Formula, Symmetry, Case, Method, Remark, Result
scandium gallium oxide (ScGaO3), "P6_3cm, No. 185", (11-20) slab, r²SCAN, with the H2O split, H2O adsorption energy at a metal or metalloid cation site -1.38 eV; H2O adsorption energy minus NH3 adsorption energy on a metal/metalloid cation -0.37 eV
sodium palladium arsenide (Na3PdAs3), "Pnma, No. 62", -, r²SCAN, -, modulus of rigidity 12 GPa; Young's modulus of elasticity 32 GPa
samarium silver arsenide (SmAgAs2), "Pnma, No. 62", (410) slab, r²SCAN, -, CO2 adsorption energy ΔE_ads in the molecular state from r2SCAN -1.00 eV
indium tin oxide (In15SnO24), "R-3, No. 148", -, r²SCAN, -, ρ 7.01 g cm⁻³; energy relative to competing phases 3 meV/atom; cohesive energy E_c 4.52 eV atom⁻¹; D(E_F) 0.03 per eV per atom